| Formula | Space group | Theory | 4d-projected electron count per Y site in the occupied bands | Occupied Y 4d band center relative to the Fermi level [eV] | 5s-projected electron count per Sn site in the occupied bands | Occupied Sn 5s band center relative to the Fermi level [eV] | 5p-projected electron count per Sn site in the occupied bands | Occupied Sn 5p band center relative to the Fermi level [eV] |
|---|---|---|---|---|---|---|---|---|
| Sr3YSn6 | R-3c | r2SCAN | 2.0 | -1.89 | 1.5 | -7.25 | 3.1 | -2.02 |